* TiTaW₃ (#42): mBEEF (remark: doubtful: it includes the strain energy of another functional's geometry) formation energy -0.03 eV/atom
* Nb₄Al₃ (#139), +3% biaxial strain in (001), no Poisson relaxation: mTASK density of states within about 0.2 eV of the Fermi level 0.753 states/eV per atom
* VRh (#65), ε = -2.25% along [010], all other strain components zero: revTPSS density of states within about 0.2 eV of the Fermi level 0.725 states/eV per atom, mean Fermi velocity 2.831 10⁵ m/s
* TiNbRh₂Cu (#40), in the TiNbCo₂Cu lattice: PBEsol density of states within about 0.4 eV of the Fermi level 0.711 states/eV per atom